First-principles data

1. ferroelectric orthorhombic HfO2, Sc_Hf-H_i, defect charge -2, C1 point symmetry: r²SCAN ⟨d(H–Hf)⟩ over 2 Hf neighbors of the defect H 1.964 angstrom, total magnetic moment (spin contribution) 0 Bohr magnetons